At the EAM (force field) level, L12 TaCo3 shows a lowest ω_opt(Γ) (< 0 if imaginary) of 157.7 cm-1.
At the r2SCAN+rVV10 level, a sheet of Ge2SeTe shows a directionally averaged hole effective mass (harmonic mean) of 0.141 m_e.
According to PET-OMAD-S (machine-learned potential), InYAl2N4 (No. 8) has a lowest ω_opt(Γ) (< 0 if imaginary) of 103.2 cm-1.
According to r2SCAN+rVV10, ZrPb3C4 (No. 6) (at 3 GPa) has a calculated band-gap energy of 0.0 eV.